compound & symmetry & system & theory & remark & result \\
\hline
CdClI & P21/m & sheet, 1 layer & LDA & doubtful: it includes the strain energy of another functional's geometry & formation enthalpy -1.0 eV/atom \\
BaInTeO$_6$ & P312 & - & PBEsol & - & frequency of the lowest Γ-point optical mode (negative values denote imaginary frequencies) 92.67 cm-1 \\
Fe$_2$PdAl$_2$B$_2$ & Cmmm & neutral boron monovacancy (V$_{B}$), 35-atom simulation cell & PBEsol & doubtful & M$_{tot}$ per cell 9.129 Bohr magnetons \\
delafossite LaCuO$_2$ & R$\bar{3}$m & platinum dopant on a copper site (Pt$_{Cu}$), substituted fraction x = 1/8 & r2SCAN & - & M$_{tot}$ per cell 1 Bohr magnetons; maximum local spin moment 0.624 Bohr magnetons \\
PtAgCu$_5$Al & R3m & lead dopant on a silver site (Pb$_{Ag}$), substituted fraction x = 1/4 & r2SCAN & - & electronic DOS in a window of about ±0.4 eV centered on the Fermi energy 0.313 states/eV per atom \\
Y3Sn7 & Cmmm & - & HSE06 & - & electronic DOS in a window of about ±0.2 eV centered on the Fermi energy 0.338 states/eV per atom \\
CuAg5Al9 & C2 & - & EAM (force field) & doubtful: it relaxed to a cell whose proportions differ from the given one's by over 8% & cell volume per atom 16 Å^3/atom \\
NiAu$_4$Cu$_3$Sn$_4$ & Pmmm & - & r2SCAN & - & a 4.031 Å; cell parameter along the b axis 4.153 Å; lattice constant c 12.79 Å \\